| formula | case | functional | remark | result |
|---|---|---|---|---|
| amorphous Si3N4 with 4.3 NH2 and 4.3 NH per nm² | reaction N-H* + Hf(NMe2)4 → N-Hf(NMe2)3* + HNMe2 (Hf(NMe2)4 = tetrakis(dimethylamido)hafnium) at a full inhibitor layer of trichloro(propyl)silane (bound by Si(nPr)Cl3 + H* → SiC3H7Cl2* + HCl; 2.6 per nm²), 1.16 nm² cell, gas at 10 Pa | transition-state theory on rev-vdW-DF2//r²SCAN+rVV10 | not checked against measurements; an unconfirmed saddle; its edge-sharing tetrahedra may be unusually reactive; one patch of a glass that a learned potential made; the separated products may be too high; the slab has a lower form; with estimated vibrations | log10 of the site-normalised net rate (s⁻¹) at 150 °C, parallel reactions not considered -29.3; log10 of the site-normalised net rate (s⁻¹) at 250 °C, parallel reactions not considered -25.0; log10 of the site-normalised net rate (s⁻¹) at 350 °C, parallel reactions not considered -22.0 |
| amorphous HfO2 with 6.7 OH per nm², carrying the product of O-H* + RuO4 → O-RuO3(OH)* | reaction RuO3(OH)* + H2 → RuHO2(OH)2*, 1.19 nm² slab cell, gas phase at 10 Pa | transition-state theory on r²SCAN+rVV10 | not checked against measurements; its electronic state is in doubt; one patch of a glass that a learned potential made; other bonds change too; the product can fall back, so it assumes a further step that takes 1 s; with estimated vibrations | log10 of the site-normalised net rate (s⁻¹) at 150 °C, parallel reactions not considered -17.4; log10 of the site-normalised net rate (s⁻¹) at 250 °C, parallel reactions not considered -13.5; log10 of the site-normalised net rate (s⁻¹) at 350 °C, parallel reactions not considered -10.9; log10 of the site-normalised net rate (s⁻¹) at 450 °C, parallel reactions not considered -10.0 |
| methylated a-SiO$_{2}$ (SiOCH model) with 2.8 Si-CH$_{3}$ and 1.4 OH per nm² | reaction O-H* + Si2H6 → O-SiH3* + SiH4, 1.45 nm² slab cell, gas phase at 10 Pa | transition-state theory on r²SCAN+rVV10 | this method missed its lab check on sticking probabilities; one patch of a glass that a learned potential made; the slab may have a lower form; with estimated vibrations | log10 of the site-normalised net rate (s⁻¹) at 150 °C, parallel reactions not considered -15.8; log10 of the site-normalised net rate (s⁻¹) at 250 °C, parallel reactions not considered -12.7; log10 of the site-normalised net rate (s⁻¹) at 350 °C, parallel reactions not considered -10.5; log10 of the site-normalised net rate (s⁻¹) at 450 °C, parallel reactions not considered -9.0 |
| a-Al$_{2}$O$_{3}$ slab with 7.2 surface OH per nm² | reaction O-[C4H11Si]* + MoCl5 → O-MoCl4* + [C4H11Si]Cl at a full inhibitor layer of butylsilane (bound by SiH3(nBu) + H* → SiC4H11* + H2; 2.7 per nm²), 1.11 nm² slab cell, gas phase at 10 Pa | transition-state theory on rev-vdW-DF2//r²SCAN+rVV10 | not checked against measurements; an unconfirmed saddle; one patch of a glass that a learned potential made; the separated products may be too high; the slab has a lower form; with estimated vibrations | log10 of the site-normalised net rate (s⁻¹) at 250 °C, parallel reactions not considered 0.0; log10 of the site-normalised net rate (s⁻¹) at 400 °C, parallel reactions not considered -0.4; log10 of the site-normalised net rate (s⁻¹) at 550 °C, parallel reactions not considered -0.5 |
| Ru(0001) (clean surface) | reaction HfCp(NMe2)3 → C11H22HfN3* + H* (by C-H scission; HfCp(NMe2)3 = (cyclopentadienyl)tris(dimethylamido)hafnium) at a full inhibitor layer of methanethiol (bound by MeSH → CH3S* + ½ H2; 6.3 per nm²), 1.57 nm² slab cell, gas phase at 10 Pa | transition-state theory on r²SCAN+rVV10 | not checked against measurements; a product has no bond to the surface, and might desorb; an unconfirmed saddle; assumes that the H is carried off; the inhibitors move aside, over an unknown barrier; with estimated vibrations | log10 of the site-normalised net rate (s⁻¹) at 150 °C, parallel reactions not considered -17.3; log10 of the site-normalised net rate (s⁻¹) at 250 °C, parallel reactions not considered -15.3; log10 of the site-normalised net rate (s⁻¹) at 350 °C, parallel reactions not considered -14.0 |
| clean (100) surface of TiN | reaction SiMe3(OMe) → SiMe3* + OMe* (SiMe3(OMe) = methoxytrimethylsilane), 1.16 nm² slab cell, gas phase at 10 Pa | transition-state theory on rev-vdW-DF2//r²SCAN+rVV10 | this method missed its lab check on sticking probabilities; a higher saddle may lie on the way; no saddle was found; the path is probably at a poor site; the product can fall back, so it assumes a further step that takes 1 s | log10 of the site-normalised net rate (s⁻¹) at 150 °C, parallel reactions not considered -9.1; log10 of the site-normalised net rate (s⁻¹) at 250 °C, parallel reactions not considered -10.2; log10 of the site-normalised net rate (s⁻¹) at 350 °C, parallel reactions not considered -10.9; log10 of the site-normalised net rate (s⁻¹) at 450 °C, parallel reactions not considered -11.4 |
| W(110) (clean surface) | reaction RuCpEt(CO)2 → Ru(C5H5)(CO)2* + Et* (RuCpEt(CO)2 = dicarbonyl(cyclopentadienyl)(ethyl)ruthenium), 1.13 nm² slab cell, gas phase at 10 Pa | transition-state theory on r²SCAN+rVV10 | this method missed its lab check on sticking probabilities; with estimated vibrations | log10 of the site-normalised net rate (s⁻¹) at 150 °C, parallel reactions not considered 4.2; log10 of the site-normalised net rate (s⁻¹) at 250 °C, parallel reactions not considered 4.2; log10 of the site-normalised net rate (s⁻¹) at 350 °C, parallel reactions not considered 4.1; log10 of the site-normalised net rate (s⁻¹) at 450 °C, parallel reactions not considered 4.1 |
| amorphous WO$_{3}$, OH coverage 4.1 nm⁻² (native WOx model) | reaction O-H* + Ru(tmm)(CO)3 → O-Ru(CO)3(tmm·H)* (Ru(tmm)(CO)3 = tricarbonyl(trimethylenemethane)ruthenium) at a full inhibitor layer of trimethoxy(propyl)silane (bound by Si(nPr)(OMe)3 + H* → SiC5H13O2* + CH4O; 2.0 per nm²), 1.46 nm² slab cell, gas phase at 10 Pa | transition-state theory on HSE06-D3(BJ)//r²SCAN+rVV10 | not checked against measurements; a structure isn't fully relaxed; an upper limit; from a constrained structure, not a true saddle; one patch of a glass that a learned potential made; other bonds change too; the final products' energy is unknown; the true top may be higher; with estimated vibrations | log10 of the site-normalised net rate (s⁻¹) at 150 °C, parallel reactions not considered -9.4; log10 of the site-normalised net rate (s⁻¹) at 250 °C, parallel reactions not considered -7.8; log10 of the site-normalised net rate (s⁻¹) at 350 °C, parallel reactions not considered -6.6 |
| a-TiO$_{2}$ slab with 4.1 surface OH per nm² | reaction MoCl5 → MoCl4* + Cl* (with one of the surface's O pulled off it and onto the Mo), 1.46 nm² slab cell, gas phase at 10 Pa | transition-state theory on optB88-vdW//r²SCAN+rVV10 | r2SCAN+rVV10 missed its lab check on sticking probabilities; a higher saddle may lie on the way; includes a surface proton's move; one patch of a glass that a learned potential made; other bonds change too; the product can fall back, so it assumes a further step that takes 1 s | log10 of the site-normalised net rate (s⁻¹) at 150 °C, parallel reactions not considered 4.2; log10 of the site-normalised net rate (s⁻¹) at 250 °C, parallel reactions not considered 3.8; log10 of the site-normalised net rate (s⁻¹) at 350 °C, parallel reactions not considered 1.1; log10 of the site-normalised net rate (s⁻¹) at 450 °C, parallel reactions not considered -1.0 |
| Cu(111) (clean surface) | reaction HfCl4 → HfCl3* + Cl* at a full inhibitor layer of diethyl sulfide (bound by Et2S → C4H9S* + ½ H2; 2.7 per nm²), 1.48 nm² slab cell, gas phase at 10 Pa | transition-state theory on r²SCAN+rVV10 | not checked against measurements; a higher saddle may lie on the way; the inhibitors move aside, over an unknown barrier; the product can fall back, so it assumes a further step that takes 1 s; with estimated vibrations | log10 of the site-normalised net rate (s⁻¹) at 150 °C, parallel reactions not considered -1.6; log10 of the site-normalised net rate (s⁻¹) at 250 °C, parallel reactions not considered -3.4; log10 of the site-normalised net rate (s⁻¹) at 350 °C, parallel reactions not considered -4.8 |
| Cu$_{2}$O(100) surface bearing 5.6 bridging OH groups per nm², representing the native oxide of copper | reaction O-H* + Ru(chd)(CO)3 → O-Ru(CO)3(chd·H)* (Ru(chd)(CO)3 = tricarbonyl(1,3-cyclohexadiene)ruthenium), 1.43 nm² slab cell, gas phase at 10 Pa | transition-state theory on r²SCAN+rVV10 | this method missed its lab check on sticking probabilities; a lower path may exist; the product can fall back, so it assumes a further step that takes 1 s; with estimated vibrations | log10 of the site-normalised net rate (s⁻¹) at 150 °C, parallel reactions not considered -11.2; log10 of the site-normalised net rate (s⁻¹) at 250 °C, parallel reactions not considered -11.9; log10 of the site-normalised net rate (s⁻¹) at 350 °C, parallel reactions not considered -12.3; log10 of the site-normalised net rate (s⁻¹) at 450 °C, parallel reactions not considered -12.6 |
| hydroxylated m-ZrO$_{2}$($\bar{1}$11) surface (4.5 bridging OH/nm²) | reaction O-H* + HfCl4 → O-HfCl3* + HCl at a full inhibitor layer of butanal (bound by butanal + H* → C4H9O*; 3.0 per nm²), 1.33 nm² slab cell, gas phase at 10 Pa | transition-state theory on ωB97M-V//r²SCAN+rVV10 | not checked against measurements; a lower path may exist; from a constrained structure, not a true saddle; other bonds change too; the top may be a constrained point on the way into the layer; with estimated vibrations | log10 of the site-normalised net rate (s⁻¹) at 150 °C, parallel reactions not considered -5.9; log10 of the site-normalised net rate (s⁻¹) at 250 °C, parallel reactions not considered -2.2; log10 of the site-normalised net rate (s⁻¹) at 350 °C, parallel reactions not considered 0.2 |
| Mo(110) (clean surface) | reaction MoO2(acac)2 → MoO(acac)2* + O* (MoO2(acac)2 = bis(acetylacetonato)dioxomolybdenum) at a full inhibitor layer of butanethiol (bound by BuSH → C4H9S* + ½ H2; 5.9 per nm²), 1.54 nm² slab cell, gas phase at 10 Pa | transition-state theory on r²SCAN+rVV10 | not checked against measurements; from a constrained structure, not a true saddle; the final products' energy is unknown; with estimated vibrations | log10 of the site-normalised net rate (s⁻¹) at 150 °C, parallel reactions not considered -63.3; log10 of the site-normalised net rate (s⁻¹) at 250 °C, parallel reactions not considered -52.2; log10 of the site-normalised net rate (s⁻¹) at 350 °C, parallel reactions not considered -44.7 |
| 4H-SiC(0001):H (one Si–H bond per topmost Si) | reaction Si-H* + MoO2Cl2 → Si-(MoO2Cl2·H)*, 0.98 nm² slab cell, gas phase at 10 Pa | transition-state theory on rev-vdW-DF2//r²SCAN+rVV10 | this method missed its lab check on sticking probabilities; on the hexagonally stacked one of this polytype's two terraces; the product can fall back, so it assumes a further step that takes 1 s | log10 of the site-normalised net rate (s⁻¹) at 150 °C, parallel reactions not considered -11.5; log10 of the site-normalised net rate (s⁻¹) at 250 °C, parallel reactions not considered -9.5; log10 of the site-normalised net rate (s⁻¹) at 350 °C, parallel reactions not considered -9.1; log10 of the site-normalised net rate (s⁻¹) at 450 °C, parallel reactions not considered -9.6 |